DFT results

DFT-r2SCAN gives Ni5Pd4Pt [P4/mmm] a net magnetization of 0.6 μ_B/atom.